First-principles data

compound & space group & system & theory & remark & result \\
\hline
3-atom Ta cluster on the hydroxylated m-HfO$_{2}$ ($\bar{1}$11) surface, with terminal and bridging OH coverages of 2.3 and 2.3 nm⁻² & - & lowest energy found, reactions with the surface allowed & r2SCAN+rVV10 & this method missed its lab check; it reacts with the surface, and a lower structure may well be missing & energy per metal atom referenced to the bulk phase of the metal 2.03 eV; per-atom atomization energy of the supported cluster, to free atoms and the bare surface 6.28 eV \\
amorphous Al$_{2}$O$_{3}$ bearing 7.2 OH groups per square nanometer & - & surface Al atom (bonded to 5 O, and to S of the adsorbate; 2.0 Å below the adsorbate-free surface's top heavy atom) beside intact adsorbed HexSH, surface coverage 0.45 nm⁻² & r2SCAN+rVV10 & one small patch, and a learned potential made the glass; the surface is metastable, as it has a lower form & d$_{min}$(Al–O) 1.83 Å; largest bonded Al–O distance 2.05 Å; aluminum–sulfur bond distance to the adsorbate 2.57 Å \\
Mn diffusion in bulk fcc Ir & - & - & DFT (r2SCAN) & this method missed its lab check & relative stability of substitutional Mn (energy above the lowest-energy Mn state there) 0.00 eV; relative energy of the substitutional Mn–vacancy pair on Ir sites, referenced to the most stable Mn state there 1.63 eV \\
gas-phase abstraction Ni(EtCp)2 + F → Ni(cyclo[C(CHCH3)CHCHCHCH])(EtCp) + HF & - & - & ωB97M-V//ωB97X-D3(BJ) & this method missed its lab check on activation energies & activation enthalpy at 298 K relative to the separated reactants on the doublet surface -159.6 kJ mol⁻¹ \\
AlOs & Pm$\bar{3}$m, No. 221 & interstitial Br (Br$_{i}$), most stable position, Br coordination: 2 Al + 4 Os, Br precursor: HBr, by-product: H$_{2}$ & RPBE on rescaled r2SCAN geometries & not checked against measurements; the small cell strains the interstitial, raising its energy & solution energy without ZPE correction 8.68 eV; heat of solution with the ZPE correction calculated in r2SCAN 8.70 eV \\
amorphous InGaZnO_x (In/Ga/Zn molar ratio 1/3/2) & - & Zn atom (bonded to 4 O at 1.99 to 2.14 Å), defect-free, melt-quenched sample 8 & DFT (r2SCAN) & such values missed their lab check; a learned potential made the glass & ⁶⁷Zn NQCC (C_Q) 14.5 MHz; EFG asymmetry parameter η 0.72 \\
O interstitial defect near the Al$_{2}$SiO$_{5}$–GaN(0001) interface & - & 1.3 Å into a-Al$_{2}$SiO$_{5}$ from interface 2, N-face GaN(000$\bar{1}$)/a-Al$_{2}$SiO$_{5}$, bonded to 2 Al + 1 Si for q = +2, to 3 Al for q = -2 & HISS & one site in one model; the defect moves or rebonds away from this site; the same calculation in HSE06 missed its lab check & disproportionation energy U_eff for 2 D^q → D^(q+1) + D^(q−1), q = +1 0.69 eV \\
Ti2CN & I41/amd & B migration by the interstitial mechanism, in the fastest direction, within the (001) plane & r2SCAN+rVV10 + harmonic transition-state theory on rescaled r2SCAN geometries and vibrations & not checked against measurements; most of the impurity would be trapped at vacancies, so a measured diffusivity would be lower & log10 diffusivity (m²/s, T = 100 °C) -22.2; log10 diffusivity (m²/s, T = 400 °C) -15.3; log10 diffusivity (m²/s, T = 800 °C) -12.2; diffusion E$_{a}$ (local Arrhenius slope, 400 °C) 1.14 eV; log₁₀[D₀/(m² s⁻¹)] at 400 °C -6.8 \\
gaseous Se(NMe2) & - & name: (dimethylamido)selenium & G0W0@ωB97X-D3(BJ)//ωB97X-D3(BJ) & not checked against measurements & ionization energy of occupied level 7, counted from the highest, degenerate levels grouped 13.1 eV; ionization energy of occupied level 8, counted from the highest, degenerate levels grouped 13.9 eV; ionization energy of occupied level 9, counted from the highest, degenerate levels grouped 14.5 eV; ionization energy of occupied level 10, counted from the highest, degenerate levels grouped 16.0 eV; ionization energy of occupied level 11, counted from the highest, degenerate levels grouped 16.0 eV; ionization energy of occupied level 12, counted from the highest, degenerate levels grouped 16.3 eV \\
Pt(MeCp)Me3 adsorbed on bare GaAs(110) & - & molecularly adsorbed at 0.74 per nm² & ωB97M-V//r2SCAN+rVV10 & the same calculation in r2SCAN+rVV10 missed its lab check; partly dissociated, with a bond stretched by over 18% & E$_{ad}$ (negative values indicate attraction to the surface) -0.94 eV \\
P21/c monoclinic Hf$_{0.5}$Zr$_{0.5}$O$_{2}$ with 6.25% Al and 6.25% Gd cation-site substitution and 3.12% compensating O-site vacancies & - & unstressed, disorder represented by a single Hf$_{14}$Zr$_{14}$Al$_{2}$Gd$_{2}$O$_{62}$ quasirandom cell & HSE06 on r2SCAN+rVV10 geometries & not checked against measurements; a more distorted form of the stress-free monoclinic phase is lower; 4f levels left out & HOMO energy relative to the polar Pca2_1 phase, anion-aligned 0.01 eV; lowest unoccupied level relative to that of the polar Pca21 phase, aligned at the anions 0.24 eV \\
amorphous Ga-Zn oxide (Ga:Zn = 1:1) & - & Zn atom (bonded to 5 O; to 4 O without the defect; 2.54 Å from the defect) at an O vacancy holding two H (charge +2; as one H on metal and a hydroxyl; the missing O was bonded to 2 Ga and 1 Zn; nearest metals Ga at 1.9 Å, Ga at 1.9 Å, Ga at 3.5 Å, Zn at 3.8 Å and Ga at 3.8 Å) & DFT (r2SCAN) & such values missed their lab check; a learned potential made the glass; includes a lasting rearrangement of the glass & ⁶⁷Zn NQCC (C_Q) 20.8 MHz; EFG asymmetry parameter η 0.21 \\
gas-phase addition MoO2Cl2 + SiCl(CH3)3 → MoO(Si(CH3)3(O))Cl3 & - & - & ωB97X-D3(BJ) & - & q(Mo) (Hirshfeld, reactant 1) 0.89 e; d(Si–Cl) of the reacting bond in the second reactant 2.08 Å; second-reactant Mayer bond order for the Si–Cl bond that undergoes reaction 1.09; Hirshfeld partial charge on the Si atom of the second reactant 0.39 e \\
amorphous SiOCN with 11% H and one added Zn atom & - & Fermi level at the middle of the band gap & DD-PBE0 on r2SCAN geometries & not checked against measurements; the glass is a bond-switching model; no lower charge was tried & most stable charge state 0.00 e \\
1 ML H(fcc)/Ru(0001) & - & C atom (bonded to 3 H and N; one of 6 alike) of intact adsorbed Al(NMe2)3, surface coverage 0.99 nm⁻² & r2SCAN ΔSCF on r2SCAN+rVV10 geometries & not checked against measurements; a bond of the surface opens & core-level C 1s binding-energy shift (relative to C bonded to 3 H and N in gaseous Al(NMe2)3, after adding the adsorbate-free surface's work function) -1.12 eV; initial-state part of the C 1s shift (relative to C bonded to 3 H and N in gaseous Al(NMe2)3, after adding the adsorbate-free surface's work function) 1.02 eV; final-state (screening) part of the C 1s shift (relative to C bonded to 3 H and N in gaseous Al(NMe2)3, after adding the adsorbate-free surface's work function) -2.14 eV \\
polar orthorhombic (Pca21) Hf0.75Zr0.25O2 with Gd on 6.25% of the cation sites and compensating vacancies on 1.56% of the O sites & - & stress-free, one quasi-random Hf23Zr7Gd2O63 cell, uniform polarization reversal with oxygen crossing the cation planes, through Pbcm & DFT (PBEsol) & the same calculation in r2SCAN+rVV10 missed its lab check; real films switch at far lower fields & intrinsic coercive field from max. dE/dP along the path, forward switching 18.2 MV/cm; ideal coercive field from the steepest point of the switching energy profile, backward 17.4 MV/cm \\
ordered In$_{0.25}$Al$_{0.75}$P & P$\bar{4}$3m, No. 215 & Rh-on-In substitution (Rh$_{In}$), alloy with ordered site occupancies & hybrid DFT (HSE06) & - & shortest Rh–P separation, defect charge -1 2.36 Å; displacement of Rh from the lattice site in charge state -1 0.01 Å; shortest Rh–P separation, defect charge -2 2.34 Å; displacement of Rh from the lattice site in charge state -2 0.16 Å \\
gaseous VMe2 & - & name: dimethylvanadium & G0W0@ωB97X-D3(BJ)//ωB97X-D3(BJ) & not checked against measurements & ionization energy of occupied level 7, counted from the highest, degenerate levels grouped 10.1 eV; ionization energy of occupied level 8, counted from the highest, degenerate levels grouped 13.3 eV; ionization energy of occupied level 9, counted from the highest, degenerate levels grouped 21.1 eV \\
bare Pt(111) & - & ordered monolayer of the phosphonic acid C10H6F17O3P (R-PO(OH)2 → RPO3H* + ½ H2, R = 1H,1H,2H,2H-perfluorodecyl), 2.5 molecules per nm², 1 per cell & r2SCAN+rVV10 on rev-vdW-DF2 geometries & this kind of calculation missed its lab check; such changes were mostly too negative & WF shift vs. uncoated substrate -0.09 eV \\
gas-phase dissociation GeCl3(hfac)⁻ → GeCl3⁻ + hfac & - & hfac: hexafluoroacetylacetonato & ωB97M-V//ωB97X-D3(BJ) & not checked against measurements & energy change on dissociation at 0 K 1.89 eV \\
single Nb atom on free-standing graphene with a divacancy, 4 rim atoms replaced by N and O in turn & - & in its adsorbed configuration & r2SCAN+rVV10 & - & Bader effective charge of Nb, positive for electron loss 1.41 e; shortest Nb–N distance d$_{min}$ 2.08 Å; shortest Nb–O distance d$_{min}$ 2.14 Å \\
HfSiO4 & I41/amd & Zn on Hf's site, charge -1, spin 1/2, about Cs symmetry, nucleus: O with 1 Si at 1.67 Å and 1 Hf at 2.16 Å, with the most spin & DD-PBE0 on HSE06 geometries & this charge is never the stable one & a$_{iso}$(¹⁷O) -50.8 MHz; anisotropic ¹⁷O hyperfine coupling constant b (A∥ = a + 2b) -118 MHz; ¹⁷O NQCC -13.2 MHz; site spin magnetisation (Voronoi-cell integration) 0.758 electrons \\
gas-phase ligand-exchange reaction WO$_{2}$Cl$_{2}$ + SiH$_{2}$I$_{2}$ → WO$_{2}$ClI + SiH$_{2}$ClI & - & - & ωB97X-D3(BJ) & - & Δ$_{r}$S(298 K, 1 bar) 11.4 J/(mol K); ΔZPE_rxn 0.5 kJ mol⁻¹ \\
the gas-phase dissociative ionization e⁻ + TiCl3(Me-amd) → TiCl2(Me-amd) + Cl⁺ + 2 e⁻ & - & Me-amd: N,N'-dimethylacetamidinato & r2SCAN-D4//ωB97X-D3(BJ) & not checked against measurements & thermochemical onset at 0 K 16.73 eV \\